CuSbSnS4 (Imma), neutral interstitial Cu, 28-atom cell, from the pure elements by r2SCAN → E_form 0.50 eV
intermetallic TaNbCu2Al2 (Amm2), neutral Nb vacancy, 36-atom cell, from the pure elements by MACE-MPA-0 (machine-learned potential) → E_form 2.86 eV
Sc9Al3N2 (P-3m1), neutral Sc vacancy (14-fold site), 28-atom cell, from the pure elements by HSE06 (remark: doubtful: it includes the strain energy of another functional's geometry) → E_form 2.32 eV
chromium manganese oxide (Cr3Mn3O8) (C2/m), neutral O vacancy (site 2 of 3), 28-atom cell, from the pure elements by HSE06 (remark: not the ground state) → E_form 5.12 eV
Ca2Au3InAl4 (P-4m2), neutral In-on-Ca antisite, 30-atom cell, from the pure elements by PBEsol → E_form 2.33 eV
intermetallic MgSc2Al9 (P4/mmm), neutral antisite Sc on the Mg sublattice, 48-atom cell, from the pure elements by PBEsol → E_form -2.00 eV
intermetallic Y3VPd12 (P4/mmm), neutral Y vacancy (site 2 of 2), 32-atom cell, from the pure elements by PBEsol → E_form 5.46 eV
Cu2ZnO4 (R3m), neutral Cu vacancy (6-fold site), 28-atom cell, from the pure elements by GAM (remark: doubtful: it includes the strain energy of another functional's geometry) → E_form 3.59 eV